First-principles data

r²SCAN run on MoCrAs4 (Cm) finished: calculated bandgap energy = 0.00 eV
HSE run on AuCu2Zn, (110) film, about 9 Å thick ({101} on the underlying tetragonal axes), with Hg for the outermost Au finished: calculated bandgap energy = 0.00 eV
r2SCAN+D3(BJ)-ATM run on tetragonal Cs2VF4 (I4/mmm) (remark: not the ground state) finished: calculated bandgap energy = 1.93 eV
r²SCAN run on monoclinic Ba2Zr3O8 (C2/m) finished: calculated bandgap energy = 4.38 eV
HSE run on TiRuIrAl, (110) film, thickness of about 11 Å, with substitution of the outermost Al by Tl finished: calculated bandgap energy = 0.00 eV
HSE run on CaRuRhC2 (I-4m2), (100) surface, 14.8 Å film finished: calculated bandgap energy = 0.00 eV
WC run on rhombohedral LuTlPo2 (R-3m) finished: calculated bandgap energy = 0.34 eV
r²SCAN run on tetragonal Cu4La3SbO4S2Se2 (I4mm) finished: calculated bandgap energy = 1.68 eV
HSE run on Pd3AuBi6Sb2 (R-3), (0001) surface, 7.9 Å film finished: calculated bandgap energy = 0.00 eV
vdW-DF3-opt1 run on (110)-oriented tetragonal Zr4MnRh3 surface (P4/mmm), film thickness 9.1 Å finished: calculated bandgap energy = 0.00 eV
HSE run on (11-20)-oriented rhombohedral potassium tantalate surface (R-3), film thickness 10.9 Å finished: calculated bandgap energy = 6.01 eV; vs experiment: bulk KTaO3 (perovskite): band gap = 3.5 eV (indirect)
HSE run on (100)-oriented tetragonal Ga5P4Sb surface (I-4), film thickness 4.4 Å finished: calculated bandgap energy = 0.00 eV